Calculated properties

NO/a-Si3N4 (4.3 NH2 nm⁻², 4.3 NH nm⁻²), adsorbed without dissociation, 0.86/nm² by rev-vdW-DF2//r²SCAN+rVV10 (remark: not checked against measurements; one small patch, and a learned potential made the glass; the surface is metastable, as it has a lower form) => E_slab+ads − E_slab − E_ads,free -0.34 eV
ethanol adsorbed on clean Al(111), adsorbed without dissociation, 0.91/nm² by r²SCAN+rVV10 (remark: this method missed its lab check) => E_slab+ads − E_slab − E_ads,free -0.62 eV
Si2Cl6 on clean Ge(100)-p(2×2) with buckled dimers, adsorbed without dissociation, 0.78/nm² by rev-vdW-DF2//r²SCAN+rVV10 (remark: the same calculation in r2SCAN+rVV10 missed its lab check; at best metastable, as a reacted form is lower in r2SCAN+rVV10) => E_slab+ads − E_slab − E_ads,free -0.59 eV
thiophene adsorbed on α-cristobalite SiO2(101) with 4.9 single silanols per nm², adsorbed without dissociation, 0.61/nm² by rev-vdW-DF2//r²SCAN+rVV10 (remark: the same calculation in r2SCAN+rVV10 missed its lab check) => E_slab+ads − E_slab − E_ads,free -0.47 eV
Ta(NMe2)5 adsorbed on Si(100)-(2×1), with one OH and one H on each dimer, and every OH on the same side of the row, adsorbed without dissociation, 0.85/nm² by RPBE-D3//r²SCAN+rVV10 (remark: not checked against measurements) => E_slab+ads − E_slab − E_ads,free -0.68 eV
AlCl adsorbed on Al-terminated θ-CuAl2(001) by rev-vdW-DF2 (remark: this method missed its lab check) => chemisorption or physisorption energy (negative if bound) -1.69 eV, formation energy, ΔE_form, using solid Al, HCl gas and H2 gas as references -1.30 eV
atomic hydrogen on the bare GaP(110) surface, θ = 0.80 nm⁻² by HSE06-D3//r²SCAN+rVV10 (remark: the same calculation in r2SCAN+rVV10 missed its lab check; the program warned about an electronic state; the gap nearly closes, so it's sensitive to the cell and method) => E_slab+ads − E_slab − E_ads,free -1.65 eV, adsorption energy relative to ½ H2 0.61 eV
adsorbed H2O on clean CoSi2(111) with a Si–Co–Si triple layer as the outermost layer, adsorbed without dissociation, 0.91/nm² by RPBE (remark: not checked against measurements) => E_slab+ads − E_slab − E_ads,free -0.06 eV
cyclo-CH2CH2CH2CH2CHCH adsorption structure on Ir(111) by r²SCAN+rVV10//rev-vdW-DF2 (remark: the same calculation in rev-vdW-DF2 missed its lab check) => chemisorption or physisorption energy (negative if bound) -1.71 eV, E_form using CH4 gas and H2 gas as references 4.20 eV
H2O/α-Al2O3(1-102) adsorption system, bare surface, adsorbed without dissociation, 0.82/nm² by ωB97M-V//r²SCAN+rVV10 => E_slab+ads − E_slab − E_ads,free -1.54 eV
atomic H adsorbed on Ru(0001), with a quarter layer of O in hcp hollows (2×2), θ = 0.99 nm⁻² by r²SCAN+rVV10 (remark: not checked against measurements) => E_slab+ads − E_slab − E_ads,free -2.76 eV, adsorption energy relative to ½ H2 -0.43 eV
Ta(NMe2)5 adsorbed on θ-TaN(0001), with a full layer of NH in the places of the next N, coverage 1.12 per nm², intact by r²SCAN+rVV10 (remark: not checked against measurements; an idealized termination) => E_slab+ads − E_slab − E_ads,free -1.03 eV